the gas-phase reaction GeCl(OH)3 → GeCl(OH)2 + OH | ωB97M-V//PBE0-D3(BJ) (remark: not checked against measurements) | reaction enthalpy for bond cleavage at 298 K 420.2 kJ mol⁻¹ | Gibbs free energy of reaction at 298 K and 1 bar 374 kJ mol⁻¹ | Gibbs free energy of reaction at 500 K and 1 bar 341 kJ mol⁻¹ | Gibbs free energy of reaction at 700 K and 1 bar 309 kJ mol⁻¹
gas-phase dissociative electron attachment e⁻ + Ru(dmbd) → Ru⁻ + dmbd, dmbd: 2,3-dimethylbutadiene | PBE0-D3(BJ)//ωB97X-D3(BJ) (remark: not checked against measurements; an atom's spin-orbit lowering may be too small) | thermodynamic threshold energy at 0 K 1.57 eV
free-standing Hf0.5Zr0.5O2 slab (parent phase: polar orthorhombic Pca21, orientation: (101), cation layers: 8), +3% in-plane biaxial strain, no adsorbates, polar axis along [001], Hf and Zr on alternating planes | r²SCAN+rVV10 (remark: not checked against measurements; it may have no barrier to the lower form; only metastable) | average bond length of 2-fold coordinated O at the negative polar surface 1.98 Å | mean Bader charge on O atoms coordinated to 2 cations on the negatively poled surface -1.24 e | average bond length of 3-fold coordinated O at the negative polar surface 2.17 Å | mean Bader charge on O atoms coordinated to 3 cations on the negatively poled surface -1.34 e
gaseous CI2, name: diiodomethylene | ωB97M-V without VV10//ωB97X-D3(BJ) | magnitude of the dipole moment 1.32 D
non-crystalline In2O3, In atom (bonded to 5 O at 2.13 to 2.17 Å), defect-free, melt-quenched sample 4 | r²SCAN with semicore states (remark: such values missed their lab check, which had only other elements; a learned potential made the glass) | indium-115 quadrupolar coupling C_Q 282 MHz
reaction Cu(hfac)2* → Cu(hfac)* + hfac* on Al-terminated θ-CuAl2(001) precovered with 2.7 C2H5 per nm², 1.83 nm² cell, hfac: hexafluoroacetylacetonate | harmonic transition-state theory on rev-vdW-DF2 (remark: this method missed its lab check on clean surfaces' barriers; the surface itself rearranges; DFT didn't follow the whole path; may be too fast, as any rise to the separated fragments isn't counted) | log10(reaction probability per collision from the gas) at 300 °C, site blocking by the layer ignored 0.0
4H-SiC in P63mc, interstitial N next to interstitial O, 4H polytype, charge -1, Cs symmetry, local vibrational mode: the 2nd highest of 5 | RPBE at r²SCAN's lattice | harmonic vibrational frequency 1048 cm^-1
zinc-blende GeSi, Al_{Ge}, ordered cell, defect charge -1 | GGA-PBEsol | Al self-force constant (same in all directions) 11.0 eV/Å²
amorphous indium gallium oxide with an atomic In:Ga ratio of 3:1, In atom (bonded to 5 O and 1 H; to 6 O without the defect; 1.94 Å from the defect) at an O vacancy holding one H (charge -1; as H on metal; the missing O was bonded to 1 In and 2 Ga; nearest metals Ga at 1.8 Å, In at 2.0 Å, Ga at 2.7 Å, Ga at 3.0 Å and Ga at 3.5 Å) | HSE06 on r²SCAN geometries (remark: such values missed their lab check, which had only other elements; a learned potential made the glass; it may ionize in a larger cell; metals trap two of the electrons, and in HSE06 such forms are almost never as stable as charge +1) | indium-115 quadrupolar coupling C_Q -126 MHz
CoCl2* on Co(0001) | r²SCAN+rVV10//rev-vdW-DF2 (remark: the same calculation in rev-vdW-DF2 missed its lab check on binding energies) | adsorption Gibbs free energy ΔG_ads(T, p) at T = 200 °C and p = 10 Pa, harmonic approximation -1.81 eV | adsorption Gibbs free energy ΔG_ads(T, p) at T = 300 °C and p = 10 Pa, harmonic approximation -1.55 eV | adsorption Gibbs free energy ΔG_ads(T, p) at T = 400 °C and p = 10 Pa, harmonic approximation -1.29 eV
CoSi in P213, randomly placed interstitial C atoms, 3.1 per 100 lattice sites | GGA-PBEsol (remark: the interstitials may not be on their most stable site) | minimum interatomic distance r_min for C-C pairs 2.43 Å | shortest C–Co distance 1.82 Å | shortest C–Si distance 1.84 Å | minimum interatomic distance r_min for Co-Co pairs 2.41 Å | shortest Co–Si distance 2.19 Å | minimum interatomic distance r_min for Si-Si pairs 2.53 Å
amorphous InGaZnO4 (cooled at 3 K/ps), O atom (bonded to 1 In and 2 Zn; 2.99 Å from the defect) at interstitial H (charge -1; as H on metal; nearest metals Zn at 1.8 Å, In at 2.0 Å, In at 2.4 Å, Ga at 2.7 Å and Ga at 2.7 Å) | r2SCAN meta-GGA (remark: such values missed their lab check; a learned potential made the glass; usually not the lowest form at this charge) | C_Q(¹⁷O) 3.62 MHz | asymmetry ηQ of the quadrupole coupling tensor 0.50